Calculated properties

Crystal	Symmetry	System	Functional	Remark	Result
amorphous HfSiO$_{4}$ network	-	reaction Hf-O + H2O → Hf-OH + H-O of one molecule with one Hf-O bond, at one 2.07 Å bond picked as typical, with the attacked Hf bonded to 6 O, and the leaving O to 3 Hf at angles of 98° and 138° to the bond, in the product	r2SCAN+rVV10	a learned potential made the glass; other bonds change too; the attacked bond doesn't fully break	Hf···O separation of the attacked centre and the leaving atom 2.26 Å; distance between the attacked Hf and the O of the molecule 2.16 Å; O–H distance (O from the molecule, H the transferred atom) 2.80 Å; distance between the leaving O and the transferred H 0.98 Å
InGaZnO4	P2/m	Os on Ga's site, with its cations ordered, net spin 2 μB at charge +3 and 1 μB at charge +2	HSE06	-	(3+/2+) thermodynamic transition level above the valence band edge 1.07 eV; (3+/2+) thermodynamic transition level below the conduction band edge 1.95 eV
gallium phosphide (GaP)	P6$_{3}$mc	cubic stacking inclusion, four layers thick, on (0001), both faces together	HSE06 on r2SCAN geometries	-	electron potential energy discontinuity at the fault, positive if higher on the cation-face side -0.004 eV
CoCl$_{2}$_ads + SiH$_{3}$_ads → CoCl_ads + SiH$_{3}$Cl_ads over Co(0001)	-	-	harmonic transition-state theory on optB88-vdW//rev-vdW-DF2	the same calculation in rev-vdW-DF2 missed its lab check on barriers; no saddle was found on the path; a reactant or product has no intact minimum	log10 of the site-normalized forward rate constant in s⁻¹ at unit coverages, 200 °C -9.1; log10 of the site-normalized forward rate constant in s⁻¹ at unit coverages, 300 °C -4.7; log10 of the site-normalized forward rate constant in s⁻¹ at unit coverages, 400 °C -1.5
P in place of one N atom 4.3 Å below the TiN(100) surface	-	-	rev-vdW-DF2	-	P height above the topmost atoms of the clean surface -4.24 Å; distance of P from the ideal lattice position 0.06 Å; nearest-neighbor P–Ti distance 2.27 Å; Bader charge on P -1.30 e; largest atomic displacement in the host lattice 0.24 Å
α-quartz SiO$_{2}$	P3$_{2}$21	As on the Si site paired with Mg on the Si site, charge 0, spin 1/2, about C1 symmetry, nucleus: O with 2 Si at 1.61 to 1.63 Å, 5.03 Å from the atom with the most spin	DD-PBE0 on HSE06 geometries	HSE06, which gave the structure, may spread the hole too far	isotropic ¹⁷O HFCC -3.15 MHz; ¹⁷O anisotropic hfi parameter (A∥ − a)/2 -2.61 MHz; electric quadrupole interaction constant eQV_zz/h of O-17 -5.45 MHz; site spin magnetisation (Voronoi-cell integration) 0.013 electrons
Li-Sn compound Li$_{5}$Sn$_{2}$	R$\bar{3}$m	r2SCAN structure	LAK	-	ballistic conductance per unit area across the (0001) plane 0.299 ×10¹⁵ S/m²; ballistic conductance per unit area across the (10$\bar{1}$0) plane 0.317 ×10¹⁵ S/m²; ballistic conductance per unit area across the (11$\bar{2}$0) plane 0.310 ×10¹⁵ S/m²; ballistic conductance per unit area across the (10$\bar{1}$1) plane 0.319 ×10¹⁵ S/m²
a single Ir adatom at a B step (with a triangular microfacet), with Ta in every second site of its edge, of Ir(111)	-	-	PBEsol	the same calculation in r2SCAN+rVV10 missed its lab check on metal adatoms; the added element's arrangement is assumed	step-foot adsorption energy, E$_{ads}$ = E(slab+atom) − E(slab) − E(atom) -7.622 eV
adsorbed HF + adsorbed O → adsorbed OH + adsorbed F over Mo(111)	-	-	harmonic transition-state theory on RPBE//rev-vdW-DF2	-	log10 of the site-normalized forward rate constant in s⁻¹ at unit coverages, 200 °C 10.4; log10 of the site-normalized forward rate constant in s⁻¹ at unit coverages, 300 °C 10.9; log10 of the site-normalized forward rate constant in s⁻¹ at unit coverages, 400 °C 11.2
wurtzite AlN with Mg on 25% of the cation sites and Ta on 12.5% of the cation sites	-	(0001) film at 0% biaxial strain, one quasi-random Al30Mg12Ta6N48 cell, uniform polarization reversal through the layered hexagonal structure	r2SCAN+rVV10	-	volume per cation at the transition state 20.02 Å3; axial ratio c/a of the saddle-point configuration 1.388; computed band gap (at the transition state) 0.93 eV
elementary step HCHO* + * → CH$_{2}$* + O* on Al$_{3}$Ti(110) with Al termination	-	-	RPBE//rev-vdW-DF2	not checked against measurements	reaction energy with each species adsorbed separately -1.68 eV
an antiparallel bilayer of SnS2 midway between AbC AcB and AbC BaC stacking	-	sites lettered from the bottom, anions in capitals, in an applied vertical field D/ε0, positive upward, atoms held fixed	r2SCAN+rVV10	not checked against measurements	total energy minus that of the AbC AcB-stacked structure, both at 2 V/nm 16.49 meV per unit cell
gaseous Mo2Cl10 in the saturated vapor over solid Mo2Cl10	-	molecular crystal, space group P-1, 1 formula unit per primitive cell	r2SCAN+rVV10//rev-vdW-DF2	the same calculation in rev-vdW-DF2 missed its lab check on differences between like compounds; melting and decomposition are ignored; the crystal has an imaginary mode; the crystal's vibrations may need more k-points; the crystal's electronic state is unsure	mole fraction at the temperature giving a vapor pressure of 1 Torr 5.8e-05
regular As-As bond with added F near the interface of Al2O3 on As-terminated In0.5Ga0.5As(001)	-	1.2 Å into the In0.5Ga0.5As from interface 1, the upper As-terminated (001) face of In0.5Ga0.5As against Al2O3	HISS	one site in one model; the passivant doesn't stay bonded at the defect; includes a wider rearrangement of the stack; the same calculation in HSE06 missed its lab check	E$_{t}$ − E$_{v}$ (0/-1), In$_{0.5}$Ga$_{0.5}$As 0.10 eV
a-Al$_{2}$O$_{3}$ (7.2 OH/nm²) after the reaction O-H* + Mo(NMe2)4 → O-Mo(NMe2)3* + HNMe2	-	reaction Mo(NMe2)3* + H2 → MoH(NMe2)2* + HNMe2, 1.11 nm² cell	r2SCAN+rVV10	not checked against measurements; a spin crossing wasn't calculated; a structure isn't fully relaxed; one patch of a glass that a learned potential made; the path was followed in a higher electronic state; the precursor's own reaction is doubtful; the slab has a lower form	saddle-point energy relative to the isolated reactants 0.54 eV; largest barrier from a minimum on the path itself 0.71 eV
surface reaction SiIN(C(CH$_{3}$)(NCH(CH$_{3}$)$_{2}$))(CH(CH$_{3}$)$_{2}$)(ads) → SiN(C(CH$_{3}$)(NCH(CH$_{3}$)$_{2}$))(CH(CH$_{3}$)$_{2}$)(ads) + I(ads) on NiSi$_{2}$(111) (Si termination)	-	-	harmonic transition-state theory on RPBE//rev-vdW-DF2	-	log10 k$_{fwd}$ (s⁻¹) at 200 °C 9.9; log10 k$_{fwd}$ (s⁻¹) at 300 °C 10.4; log10 k$_{fwd}$ (s⁻¹) at 400 °C 10.8; log10 of the reverse rate constant in s⁻¹ at 300 °C, per site at unit coverages 6.3
(2×1)-reconstructed Si$_{0.5}$Ge$_{0.5}$(100) with each dimer atom capped by a single H	-	surface Ge atom (bonded to H and 2 Ge, and to Si of the adsorbate; 0.1 Å above the adsorbate-free surface's top heavy atom) beside reacted SiF2 (inserted into a surface Ge-Si bond), coverage 0.82 per nm²	r2SCAN ΔSCF on r2SCAN+rVV10 geometries	its lab check passed, but had no case like this; one random arrangement of the alloy; a 3p hole stands in for the 3d one; other products may be lower	germanium 3d5/2 ionisation energy referred to the adsorbate-free surface's vacuum level after calibration against a single measured line 33.88 eV; germanium 3d5/2 core-electron binding energy shift (ΔCEBE) from the same level in the substrate 0.25 eV; initial-state component of the Ge 3d5/2 binding energy shift with respect to the substrate line -0.01 eV; final-state relaxation term in BE(Ge 3d5/2) − BE(substrate Ge 3d5/2) 0.26 eV
amorphous In-Ga-Zn oxide (In:Ga:Zn = 1:2:1)	-	Ga atom (bonded to 4 O; 2.86 Å from the defect) at interstitial H (charge -1; as a hydroxyl; nearest metals Ga at 2.3 Å, In at 2.5 Å, Ga at 2.6 Å, In at 2.8 Å and Ga at 2.9 Å)	r²SCAN	such values missed their lab check; a learned potential made the glass; it may ionize in a larger cell; metals trap two of the electrons, and in HSE06 such forms are almost never as stable as charge +1; includes a lasting rearrangement of the glass	quadrupole interaction constant C_Q of the ⁷¹Ga nucleus 18.1 MHz; EFG asymmetry parameter η 0.51
beryllium-doped ZrO$_{2}$, monoclinic P21/c polymorph, 9.38% cation-site substitution, 4.69% of O sites vacant as compensation	-	stress-free, one quasi-random Zr29Be3O61 cell	r2SCAN+rVV10	not checked against measurements	direction-averaged optical permittivity 4.61
β-Si3N4	P63/m	Mn on Si's site, charge +1, spin 1, about Cs symmetry	PBEsol on HSE06 geometries	-	spin population summed over all Mn atoms 1.65 electrons; spin population summed over all N atoms 0.27 electrons; spin population summed over all Si atoms 0.08 electrons
CCCCC adsorbed on the Al/Sc-terminated Al$_{3}$Sc(111) surface	-	-	rev-vdW-DF2	this method missed its lab check	formation energy relative to CH$_{4}$(g) and H$_{2}$(g) 8.39 eV
clean (111) facet of Pt	-	reaction RuCp2 → Ru(C5H5)* + C5H5* (RuCp2 = bis(cyclopentadienyl)ruthenium), 1.07 nm² cell	RPBE//r2SCAN+rVV10	not checked against measurements; its electronic state is in doubt	energy of the adsorbed products relative to the separated reactants, with surface annealing 0.09 eV
InP:Te (F-43m, N_Te = 3.1×10²⁰ cm⁻³, 1.56% of P sites)	-	periodic array of neutral dopants, at the undoped r2SCAN+rVV10 lattice, no spin-orbit coupling	LAK on r2SCAN geometries	the same calculation in HSE06 missed its lab check; the sampled k-points may miss some valleys	Fermi level position above the VBM 2.323 eV; absorption-edge blueshift 0.805 eV; optical effective mass of electrons m*$_{opt}$ 0.280 m0; intraband plasma frequency 1.23 eV
amorphous HfO$_{2}$ film surface carrying 6.7 fluorine atoms per nm²	-	reaction Hf(CH3)2* + F* + Al(CH3)3(g) → Hf(CH3)3* + AlF(CH3)2(g) at a top Hf atom (originally bonded to 5 F and 1 O), 1.19 nm² cell	HSE06-D3(BJ)//r2SCAN+rVV10	not checked against measurements; a state may be metastable; one patch of a glass that a learned potential made; the surface is metastable, as it has a lower form	reaction energy for uptake of the ligand 0.54 eV